Calculated properties

At the HSE06 level, tetragonal ordered SbOBr0.5Cl0.5 (P4mm) shows a theoretical least direct gap of 3.17 eV, a theoretical band gap with spin-orbit coupling of 2.39 eV and a theoretical least direct gap with spin-orbit coupling of 3.10 eV.
At the r²SCAN+rVV10 level, monoclinic InAl2Cl8 (C2/m) shows a theoretical least direct gap of 0.65 eV.
According to HSE06, monoclinic K2Ca2USe6 (C2/m) has a theoretical least direct gap of 2.10 eV, a theoretical band gap with spin-orbit coupling of 1.86 eV and a theoretical least direct gap with spin-orbit coupling of 1.87 eV.
According to HSE06, Na3CoSc3O8 (R-3m) has a theoretical least direct gap of 3.09 eV.
According to HSE06, Ba2Ag2S3 (C2/m) has a theoretical least direct gap of 2.20 eV and a theoretical band gap with spin-orbit coupling of 2.15 eV.
At the HSE06 level, monoclinic Al2SeSBr2 (Cm) shows a theoretical least direct gap of 4.12 eV, a theoretical band gap with spin-orbit coupling of 4.00 eV and a theoretical least direct gap with spin-orbit coupling of 4.00 eV.
According to HSE06, CuMg2Cl6 (C2/m) has a theoretical least direct gap of 2.33 eV.
At the HSE06 level, Sr2CaAs2 (Ibam) shows a theoretical least direct gap of 1.92 eV and a theoretical band gap with spin-orbit coupling of 1.63 eV.